{"compound": "orthorhombic Ru₂NbTa₃", "space_group": "Amm2, #38", "method": "DFT-LDA", "volume [Å³ per atom]": 15.9}